DFT results

## ordered Mg0.25Zn0.75Se0.5Te0.5 (P3m1), substitutional Fe on the Zn site (next to 1 Se and 3 Te), 1 out of 12
DFT-LDA results
calculated occupied-unoccupied gap: 0.000 eV

## Zn7Al (C2/m), neutral interstitial H, calculated in a cell of 32 atoms
HSEsol results
remark: doubtful
density of states within about 0.4 eV of the Fermi energy: 0.273 states/eV per atom